First-principles data

CdTe (cadmium telluride), tungsten-for-cadmium substitution (W_Cd), 1 in every 16 substituted; CAM-B3LYP; calculated HOMO-LUMO gap 2.252 eV
stannite Cu2CdSnSe4 (space group I-42m), W substituting for Cu, 1 in 8; HSE06; calculated HOMO-LUMO gap 0.000 eV
strontium molybdenum fluoride (SrMoF6) (space group P312, trigonal); HSE06; calculated HOMO-LUMO gap 2.277 eV; maximum local spin moment 1.288 μB
GeSi2Sn3 (space group Cm, monoclinic); PBEsol; calculated HOMO-LUMO gap 0.022 eV
strontium gold arsenide (SrAuAs) (space group P63/mmc, hexagonal), neutral arsenic vacancy (V_As), 24 atoms/cell; HSE06 (remark: doubtful: the moment doesn't fit the electron count, so bands are partly filled on this k-mesh); calculated HOMO-LUMO gap 0.000 eV; total spin moment per cell 0.752 μB; maximum local spin moment 0.033 μB
As3Ga3In5Sb5 (space group Cm, monoclinic); PBEsol; calculated HOMO-LUMO gap 0.000 eV
AsIn6N2P3 (space group Cm, monoclinic); LDA; calculated HOMO-LUMO gap 0.000 eV
Cd4MgSeTe4 (space group Cm, monoclinic), neutral magnesium self-interstitial (Mg_i), 30 atoms/cell; M06-HF; calculated HOMO-LUMO gap 4.552 eV